| compound | case | theory | remark | ¹⁷O quadrupole coupling constant (C_Q) [MHz] |
|---|---|---|---|---|
| InGaZnO4 in a low-density amorphous state at 5.24 g/cm³ | O atom (bonded to 1 In, 1 Ga and 1 Zn at 1.85 to 2.01 Å), melt-quench model no. 6, without defects | LAK on r²SCAN geometries | such values missed their lab check; a learned potential made the glass | 4.49 |